Simulation summary

1. TaW2Mo in Imm2: r2SCAN magnitude of C_Q(Mo) 0.710 MHz, frequency of the uppermost Mo NQR line 0.207 MHz
2. LaCuBi2 in P4/nmm: r²SCAN+rVV10 magnitude of C_Q(Cu) 0.389 MHz, frequency of the uppermost Cu NQR line 0.195 MHz
3. CsNiPdF6 in C2: r²SCAN+U magnitude of C_Q(Ni) 9.47 MHz, frequency of the uppermost Ni NQR line 4.74 MHz
4. Lu2GeI2 in R-3m: r²SCAN+rVV10 magnitude of C_Q(Ge) 0.865 MHz, frequency of the uppermost Ge NQR line 0.144 MHz, I-site V_zz 1.03 ×10²¹ V/m², EFG asymmetry parameter η at the I site 0.00, magnitude of C_Q(I) 17.1 MHz, frequency of the uppermost I NQR line 5.13 MHz
5. Rb2CrCl5 in P4/mmm: r²SCAN+U+rVV10 magnitude of C_Q(Cr) 23.4 MHz, frequency of the uppermost Cr NQR line 11.7 MHz
6. Cs4KPu3O12 in I4/m: r²SCAN+U magnitude of C_Q(K) 1.05 MHz, frequency of the uppermost K NQR line 0.524 MHz
7. Na2UHf2Te6 in C2/m: r²SCAN+rVV10 magnitude of C_Q(Hf) 542 MHz, frequency of the uppermost Hf NQR line 116 MHz
8. Sc2ZrAl6 in P6/mmm: r2SCAN magnitude of C_Q(Zr) 39.2 MHz, frequency of the uppermost Zr NQR line 11.8 MHz, Al-site V_zz 1.90 ×10²¹ V/m², EFG asymmetry parameter η at the Al site 0.01, magnitude of C_Q(Al) 6.72 MHz, frequency of the uppermost Al NQR line 2.02 MHz